Calculated properties

Within DD-PBE0 on HSE06 geometries, Be on C's site next to a vacancy of C in C in Fd-3m (charge +1, spin 1/2, about Cs symmetry) (remark: may not be the lowest state of this charge) is found to have a spin population summed over all Be atoms of 0.13 electrons and a spin population summed over all C atoms of 0.87 electrons.

Be on Ga's site next to Fe on Ga's site in wurtzite GaN in P63mc (charge -1, spin 5/2, about C1 symmetry) was studied in DD-PBE0 on HSE06 geometries, where its spin population summed over all Be atoms equals 0.01 electrons, its spin population summed over all Fe atoms equals 4.07 electrons, its spin population summed over all Ga atoms equals 0.11 electrons and its spin population summed over all N atoms equals 0.81 electrons.

Within DD-PBE0 on HSE06 geometries, a substitutional beryllium impurity at the silicon site complexed with a substitutional gallium impurity at the silicon site in 4H-SiC in P63mc, hexagonal (4H polytype, charge 0, spin 1/2, on the hexagonal site of Si and the hexagonal site of Si, about C1 symmetry) (remark: not fully relaxed; probably depends on the cell's size) is found to have a spin population summed over all Be atoms of 0.03 electrons, a spin population summed over all C atoms of 0.93 electrons, a spin population summed over all Ga atoms of 0.00 electrons and a spin population summed over all Si atoms of 0.04 electrons.

Within HSE06, Be on Zr's site in monoclinic ZrO2 in P21/c (charge -1, spin 1/2, about C1 symmetry) (remark: this charge is never the stable one) is found to have a spin population summed over all Be atoms of 0.00 electrons, a spin population summed over all O atoms of 1.03 electrons and a spin population summed over all Zr atoms of -0.03 electrons.